- hexagonal ScMgIn in P-62m: r2SCAN ω_p 1.79 eV, square root of the mean-square Fermi velocity 4.14 ×10⁵ m/s, resistivity–mean free path product (ρλ) 65.9 ×10⁻¹⁶ Ω m², ħω_p,min 1.51 eV, ħω_p (max) 2.25 eV, product of resistivity and electron mean free path along the most favourable axis 43.5 ×10⁻¹⁶ Ω m²
- tetragonal CrHfNbO₆ in P4₂nm: r²SCAN+U hull distance 31 meV/atom, mass density 6.77 g/cm3, ΔE_f with SOC -3.104 eV per atom
- MgZrPd4Zn2 in P4/mmm: r2SCAN abs. cross section per particle volume (small sphere in water, 400–700 nm) 17 μm²/μm³, abs. cross section per particle volume (small sphere in water, 700–1350 nm) 7.1 μm²/μm³
- trigonal BaLaPt₂Zn₂ in P-3m1: r2SCAN ρλ along the worst axis 23.6 ×10⁻¹⁶ Ω m²
- WAlB4 in Immm: r2SCAN EFG V_zz (W) 3.75 ×10²¹ V/m², W-site field-gradient asymmetry parameter 0.21, EFG V_zz (Al) 0.89 ×10²¹ V/m², Al-site field-gradient asymmetry parameter 0.30, abs(C_Q) for Al 3.14 MHz, maximum aluminum nuclear quadrupole resonance (NQR) frequency 0.926 MHz
- hexagonal NpZn₃P₃ in P6₃/mmc: r2SCAN formation energy per atom -0.68 eV per atom
- monoclinic LaZn₉Ga₃ in C2/m: r2SCAN interband ε_2 at 0.5 eV 111, interband ε_2 at 0.75 eV 68, interband ε_2 at 1 eV 65, interband ε_2 at 1.25 eV 57, interband ε_2 at 1.5 eV 53, interband ε_2 at 2 eV 36
- orthorhombic Sr₂Au₃Ga₄Si₂ in Cmmm: r2SCAN unscreened plasma energy of the conduction electrons 5.08 eV, minimum principal-axis bare plasma energy ħω_p,min 3.33 eV, position of the lowest plasmon resonance 13.00 eV, localized surface plasmon resonance quality factor −ε_1/ε_2 at 633 nm 0.19, absorptance averaged over the solar spectrum in the opaque limit 37 %, VLT (10 nm film) 29 %
- tetragonal Sc₂HfPt₉ in P4/mmm: r2SCAN unscreened plasma energy of the conduction electrons 4.11 eV, position of the lowest plasmon resonance 12.45 eV, absorptance averaged over the solar spectrum in the opaque limit 45 %, VLT (10 nm film) 11 %, width of the hyperbolic frequency range 0.00 eV, interband ε_2 averaged over 800–2500 nm 19
- orthorhombic Pd₅Cu₂Al in Pbam: r2SCAN EFG V_zz (Cu) -0.79 ×10²¹ V/m², Cu-site field-gradient asymmetry parameter 0.97, abs(C_Q) for Cu 4.21 MHz, maximum copper nuclear quadrupole resonance (NQR) frequency 2.41 MHz, EFG V_zz (Al) 1.27 ×10²¹ V/m², Al-site field-gradient asymmetry parameter 0.51
- orthorhombic BaAu₃GaAl in Cmcm: r2SCAN total DOS at the Fermi energy calculated with SOC 0.41 per eV per atom
- triclinic C₂₂H₁₆N₂O₂ in P-1: r²SCAN+rVV10 modulus of rigidity (G) 7.8 GPa, E 20.4 GPa, Poisson ratio (ν) 0.31, mass density 1.54 g/cm3, bulk modulus 15.4 GPa, A^U 8.4